DFT results

According to HSE06, a neutral vacancy on the C sublattice (V_C) in Ta₄CN (space group C2/m) (36-atom supercell, referenced to the pure elements) (remark: doubtful: it includes the strain energy of another functional's geometry) has a defect formation energy of 2.68 eV.
According to r2SCAN, a (110)-oriented surface of AgCu₆ (space group Immm) (t_film = 10.5 Å) has a mean distance to the nearest neighbour of 2.511 Å, a distance between the film's outermost nuclei of 8.813 Å and a shortest distance between two atoms of 2.469 Å.